Simulation summary

- YAg2Zn2 in I4/mmm: HSE06 density of states within about 0.2 eV of the Fermi level 0.448 states/eV per atom